crystal & symmetry & system & theory & remark & result \\
\hline
monoclinic ZrO2 & P21/c & La on Zr's site next to Nb on Zr's site, in its lowest form at each charge & HSE06 & not checked against measurements & defect relaxation volume in charge state -1 at EF = E_VBM 10.7 Å^3; relaxation volume in charge state -1 with the Fermi level at the conduction band minimum 11.3 Å^3 \\
4H-SiC & P63mc & Mg on Si's site next to vanadium (V, which isn't a vacancy) on Si's site, in its lowest form at each charge & HSE06 & not checked against measurements & defect relaxation volume in charge state -2 at EF = E_VBM 11.9 Å^3; relaxation volume in charge state -2 with the Fermi level at the conduction band minimum 11.1 Å^3; change in formation energy per unit tensile biaxial strain in the (001) plane for charge state -2 with the Fermi level at the valence band maximum -256 meV/%; strain sensitivity of the defect formation energy under [100] uniaxial tensile stress, signed minimum over orientations (q = -2, Fermi level at VBM) -122 meV/%; maximum strain derivative of the defect formation energy over orientations, uniaxial tension along [100], charge state -2, Fermi level at the VBM -62 meV/% \\